Q: What does r²SCAN give for YNi5P3 (Cmcm, #63)?
A: The L* is 77, the color coordinate a* is -3, the b* is 9 and the CIE 1976 a,b chroma is 9.

Q: What does r²SCAN give for RhIrPt (I4mm)?
A: The L* is 91, the color coordinate a* is -1, the b* is 2 and the CIE 1976 a,b chroma is 2.

Task: estimate the r²SCAN result for Ag4SbSe5 (I4/m).
Answer: L* 67, color coordinate a* -5, b* 2 and CIE 1976 a,b chroma 5

Q: What does r²SCAN give for Mg5Ag6Al (Immm, #71)?
A: The L* is 87, the color coordinate a* is -4, the b* is -7 and the CIE 1976 a,b chroma is 8.

Q: What does r²SCAN give for Ba2ZnGa7 (P-4m2, #115)?
A: The L* is 81, the color coordinate a* is 1, the b* is -2 and the CIE 1976 a,b chroma is 2.

Task: estimate the r²SCAN result for Pd3Pb2Se2 (R-3m).
Answer: L* 75, color coordinate a* 0.00, b* -1 and CIE 1976 a,b chroma 1

Task: estimate the r²SCAN result for VMo11 (Immm, #71).
Answer: L* 81, color coordinate a* 0.00, b* 1 and CIE 1976 a,b chroma 1

Task: estimate the r²SCAN result for Y2Ir12P7 (P-3).
Answer: L* 73, color coordinate a* -1, b* -2 and CIE 1976 a,b chroma 3